compound  symmetry  case  method  remark  result
monoclinic ZrO2  -  Ag atom occupying a Zr lattice site, charge +2, spin 1/2, about C1 symmetry, nucleus: O with 4 Zr at 2.16 to 2.28 Å, 2.54 Å from the atom with the most spin  r²SCAN on HSE06 geometries  a lower, rearranged state exists  e²qQ/h for ¹⁷O -0.60 MHz; integrated spin magnetization in the atom's Voronoi volume 0.033 electrons
monoclinic HfO2  P21/c  Zr on Hf's site next to interstitial Cu, charge +2, spin 1/2, about C1 symmetry, nucleus: O with 1 Cu at 1.91 Å and 3 Hf at 2.15 to 2.21 Å, 1.91 Å from the atom with the most spin  r²SCAN on HSE06 geometries  -  e²qQ/h for ¹⁷O -3.50 MHz; integrated spin magnetization in the atom's Voronoi volume 0.104 electrons
alpha-quartz SiO2  P3221, trigonal  Hf atom occupying a Si lattice site paired with a Hf atom occupying a Si lattice site, charge -1, spin 1/2, about C1 symmetry, nucleus: O with 2 Hf at 1.93 to 1.97 Å, 1.97 Å from the atom with the most spin  HSE  the sign means little, as η is near 1  e²qQ/h for ¹⁷O 1.32 MHz; asymmetry parameter η 0.99
θ-Al2O3  -  F atom occupying an O lattice site paired with a missing O atom, charge 0, spin 1/2, on the O site with 3 Al at a mean 1.83 Å and the O site with 3 Al at a mean 1.79 Å, about C1 symmetry, nucleus: O with 3 Al at 1.75 to 1.89 Å, 3.09 Å from the atom with the most spin  r²SCAN on HSE06 geometries  -  e²qQ/h for ¹⁷O 2.63 MHz; integrated spin magnetization in the atom's Voronoi volume 0.037 electrons
wurtzite ZnO  P63mc  Li on Zn's site next to a vacancy of O, charge 0, spin 1/2, about Cs symmetry, nucleus: O with 4 Zn at 1.93 to 1.99 Å, 4.56 Å from the atom with the most spin  r²SCAN on HSE06 geometries  this charge is never the stable one  e²qQ/h for ¹⁷O -0.98 MHz; integrated spin magnetization in the atom's Voronoi volume 0.018 electrons
zircon-type HfSiO4  -  Ti atom occupying a Hf lattice site paired with a H interstitial, charge 0, spin 1/2, about C1 symmetry, nucleus: O with 1 Si at 1.62 Å, 1 Ti at 2.14 Å and 1 Hf at 2.23 Å, 2.14 Å from the atom with the most spin  r²SCAN on HSE06 geometries  the sign means little, as η is near 1  e²qQ/h for ¹⁷O 2.68 MHz
cubic Y2O3  Ia-3  Si on Y's site next to a vacancy of O, charge +2, spin 1/2, on the Y site with 6 O at a mean 2.28 Å, about C1 symmetry, nucleus: O with 4 Y at 2.19 to 2.34 Å, 2.19 Å from the atom with the most spin  r²SCAN on HSE06 geometries  the sign means little, as η is near 1  e²qQ/h for ¹⁷O -0.82 MHz
HfZrO4  Pc, monoclinic  S atom occupying an O lattice site, polar orthorhombic phase, Hf and Zr in alternate (001) planes, charge +1, spin 1/2, on the O site with 2 Hf and 1 Zr at a mean 2.11 Å, about C1 symmetry, nucleus: O with 2 Zr at 2.14 to 2.28 Å and 2 Hf at 2.15 to 2.30 Å, 2.75 Å from the atom with the most spin  r²SCAN on HSE06 geometries  this charge is never the stable one  e²qQ/h for ¹⁷O 1.06 MHz; integrated spin magnetization in the atom's Voronoi volume 0.060 electrons